Calculated properties

1. Cs2VF5 in P4/mmm: r2SCAN+U density 3.91 g/cm³, energy above competing phases -27 meV/atom
2. cubic NaCaP in F-43m, no. 216: r2SCAN+rVV10 density 2.04 g/cm³, energy above competing phases -42 meV/atom, cohesive energy 3.29 eV/atom
3. hexagonal CoNb3S6 in P6322, no. 182: r2SCAN+rVV10 density 5.12 g/cm³, energy above competing phases -13 meV/atom, cohesive energy 5.58 eV/atom, states at Fermi level 0.37 per eV per atom [measured: density = 5.14 g/cm³ (X-ray)]
4. tetragonal Fe3Co4In in P4/mmm, no. 123: DFT-r2SCAN density 8.75 g/cm³, energy above competing phases 70 meV/atom, cohesive energy 4.51 eV/atom, states at Fermi level 0.16 per eV per atom
5. tetragonal Ag2AlBSe4 in I-4, no. 82: DFT-r2SCAN density 5.41 g/cm³, energy above competing phases 37 meV/atom, cohesive energy 3.63 eV/atom
6. monoclinic Hf2Co3Ni4 in C2/m, no. 12: DFT-r2SCAN density 11.28 g/cm³, energy above competing phases 17 meV/atom, cohesive energy 5.41 eV/atom, states at Fermi level 0.65 per eV per atom
7. tetragonal CaCo2Ge2 in I4/mmm, no. 139: DFT-r2SCAN density 6.29 g/cm³, energy above competing phases -54 meV/atom, cohesive energy 4.26 eV/atom, states at Fermi level 0.35 per eV per atom
8. orthorhombic Na4AgCl5 in Immm, no. 71: r2SCAN+rVV10 density 2.93 g/cm³, energy above competing phases 5 meV/atom, cohesive energy 3.27 eV/atom
9. Fe3Ni2 in P4/mmm: DFT-r2SCAN density 8.38 g/cm³, energy above competing phases 19 meV/atom, cohesive energy 4.72 eV/atom, states at Fermi level 0.67 per eV per atom
10. Sc7Ni2Te2 in Imm2: DFT-r2SCAN density 4.82 g/cm³, energy above competing phases 5 meV/atom, cohesive energy 4.51 eV/atom, states at Fermi level 0.74 per eV per atom
11. K2NiF4-type Sr2CrO4: DFT-r2SCAN density 5.38 g/cm³, energy above competing phases -8 meV/atom, cohesive energy 5.44 eV/atom, states at Fermi level 0.22 per eV per atom
12. monoclinic Mn2Fe3Ga3 in Cm, no. 8: DFT-r2SCAN density 7.69 g/cm³, energy above competing phases 72 meV/atom, cohesive energy 3.73 eV/atom, states at Fermi level 0.52 per eV per atom
13. NiAs-type TiSe in P63/mmc: DFT-r2SCAN density 5.83 g/cm³, cohesive energy 4.85 eV/atom, states at Fermi level 0.564 per eV per atom
14. Na2BeF4 in P21/c: DFT-r2SCAN density 2.57 g/cm³, energy above competing phases -28 meV/atom, cohesive energy 4.60 eV/atom [measured: density = 2.477 g/cm³ (γ', monoclinic, 293 K, pycnometry)]
15. orthorhombic MnPd2 in Pnma, no. 62: DFT-r2SCAN density 9.98 g/cm³, energy above competing phases -14 meV/atom, cohesive energy 4.26 eV/atom, states at Fermi level 0.20 per eV per atom
16. half-Heusler ZrPdSn: DFT-r2SCAN density 8.18 g/cm³, energy above competing phases -164 meV/atom, cohesive energy 5.21 eV/atom [measured: density = 8.32 g/cm³ (AgAsMg type, powder, X-ray density)]
17. ZrMnSi2 in Pbam: DFT-r2SCAN density 5.65 g/cm³, energy above competing phases 8 meV/atom, cohesive energy 5.21 eV/atom, states at Fermi level 0.34 per eV per atom
18. monoclinic Ca3Mo2O7 in Cc, no. 9: r2SCAN+U+rVV10 density 4.66 g/cm³, energy above competing phases 15 meV/atom
19. AuCu3-type YIn3 in Pm-3m, no spin: DFT-r2SCAN density 7.33 g/cm³, cohesive energy 3.36 eV/atom, states at Fermi level 0.489 per eV per atom
20. tetragonal ScCu2Si2 in I4/mmm, no. 139: DFT-r2SCAN density 5.24 g/cm³, energy above competing phases -35 meV/atom, cohesive energy 4.76 eV/atom, states at Fermi level 0.20 per eV per atom
21. Sr3Sc4O9 in R3: DFT-r2SCAN density 4.45 g/cm³, energy above competing phases 39 meV/atom, cohesive energy 6.45 eV/atom
22. Mg2VCl6 in C2/m: r2SCAN+U+rVV10 density 2.62 g/cm³, energy above competing phases 0 meV/atom
23. beta-MgSO4: DFT-r2SCAN density 2.93 g/cm³, energy above competing phases 5 meV/atom, cohesive energy 4.79 eV/atom [measured: MgSO4 (phase not stated): density = 2.96 g/cm³, cohesive energy = 2708.1 kJ/mol (enthalpy of atomisation at 298 K)]
24. fluorite-type AuGa2: DFT-r2SCAN density 9.85 g/cm³, energy above competing phases -79 meV/atom, cohesive energy 3.26 eV/atom, states at Fermi level 0.28 per eV per atom